Calculated properties

| Crystal | Space group | Theory | Remark | ΔHf [eV per atom] |
|---|---|---|---|---|
| MgCdZn2Te4 | R3m | r2SCAN+D3(BJ)-ATM | - | -0.64 |
| Li2HgSiS3Se | Cm, no. 8 | DFT (PBEsol) | - | -0.84 |
| Na2HgBr2Cl2 | Cmmm, no. 65 | DFT-LDA | - | -1.46 |
| Cu2YGaSe4 | I-42m, no. 121 | r2SCAN meta-GGA | - | -0.89 |
| In2Al2P3As | R3m | PBEsol+SOC | - | -0.34 |
| Ba2CaSe3 | P-3m1, no. 164 | SevenNet-l3i5 (machine-learned potential) | - | -2.02 |
| Y2Ni2Si | Immm, no. 71 | PET-OMat-S (machine-learned potential) | - | -0.65 |
| AuBO2 | Fmmm, no. 69 | HSE06 hybrid DFT | - | -1.39 |
| SnPbC2Si8 | P1, no. 1 | DFT (PBEsol) | - | 0.31 |
| W2RhNi | Pmm2, no. 25 | HSE06 hybrid DFT | - | 0.01 |
| Cd2Zn5O7 | R3m | vdW-DF-cx | doubtful: it includes the strain energy of another functional's geometry | -1.43 |
| TiPtGe | P6_3/mmc, no. 194 | HSE06 hybrid DFT | doubtful: it includes the strain energy of another functional's geometry | -0.84 |
| MgIn2O4 | Cmcm | optB88-vdW | doubtful: it includes the strain energy of another functional's geometry | -2.04 |
| Cu7Al | Fm-3m, no. 225 | AM05 | - | -0.09 |
| KTaF6 | R-3m, no. 166 | rSCAN | doubtful: it includes the strain energy of another functional's geometry | -3.50 |
| ordered CdS0.2Se0.6Te0.2 | R3m, no. 160 | DFT (PBEsol) | - | -0.44 |
| K2HgBr2Cl2 | C2/m | DFT (PBEsol) | - | -1.37 |
| BaSrV2O7 | C2, no. 5 | vdW-DF2 | - | -3.17 |
| NbWSbP | Imm2, no. 44 | DFT-LDA | - | -0.28 |
| Pb3S2Se | Immm, no. 71 | optB88-vdW | - | -0.74 |
| YRhCuSi2 | I-4m2 | HSE06 hybrid DFT | - | -0.90 |
| Mo2BC | Amm2, no. 38 | DFT (PBEsol) | - | 0.00 |
| V4N | Cmmm | MS-PBEl | - | -0.54 |
| MgSn3O4 | I4mm | r2SCAN+rVV10 | - | -1.68 |
| Ga3PO7 | R3m, no. 160 | r2SCAN+rVV10 | - | -2.26 |
| TiNbGa2 | P4/mmm | RPA@r2SCAN | - | -0.44 |
| Zr3MoIr2 | Cmmm | r2SCAN meta-GGA | - | -0.70 |
| ScAs3Se6 | R3m | SCAN | doubtful: it includes the strain energy of another functional's geometry | -0.55 |
| Zr4TiZn | P4/mmm, no. 123 | optB88-vdW | - | -0.06 |
| Mo3IrAgAl3 | P3m1, no. 156 | PET-OMAD-S (machine-learned potential) | - | -0.03 |
| CsCuC2 | P4_2/mmc, no. 131 | r2SCAN meta-GGA | - | 0.16 |
| In7P6As | R3m, no. 160 | PET-MAD-S 1.6 (machine-learned potential) | - | -0.37 |